| Crystal | Symmetry | System | Functional | Remark | Result | expt. |
|---|---|---|---|---|---|---|
| amorphous 1:4:1 indium-gallium-zinc oxide | - | O atom (bonded to 2 In, 1 Ga and 1 Zn at 1.86 to 2.34 Å), pristine, quenched model 4 | DFT (r2SCAN) | such values missed their lab check; a learned potential made the glass | C_Q (e²qQ/h) of ¹⁷O -3.14 MHz; η (EFG) 0.58 | - |
| the aqueous equilibrium [Cu(C6H5N3)(H2O)5]²⁺ + C6H5N3 ⇌ [Cu(C6H5N3)2(H2O)4]²⁺ + H2O | - | ligand, in any protonation state: benzotriazole | LC-ωPBE-D3(BJ)/SMD//B3LYP-D4 with no outer waters | the same calculation in ωB97M-V/SMD missed its lab check; the method's mean absolute error on like measurements is 10.4 log units; a structure keeps a stray imaginary mode | log10 of the association constant at 25 °C 3.9 | - |
| an extra Ti atom in amorphous Al3O3N | - | charge +3, mean over cells | HSE06 on r2SCAN geometries | not checked against measurements; a learned potential made the glass; a lower path may be missing; the glass settles at the lowest site, which raises the barrier | overall barrier to travel 10 Å from the most stable position 3.32 eV | - |
| 4H-SiC | P63mc | B on Si's site, on the 2b site with 4 C neighbours at a mean 1.89 Å | r2SCAN with HSE06 band edges + a polaron self-interaction correction | may be too deep; the host's gap may be too narrow; this method missed its lab check | acceptor ionization energy (0/1−) 0.38 eV; (0/1−) CTL below the CBM 2.76 eV | SiC (4H, P63mc): defect level above the valence band 285 meV (for B, acceptor), defect level above the valence band 0.35 eV (for B, acceptor, Si site) |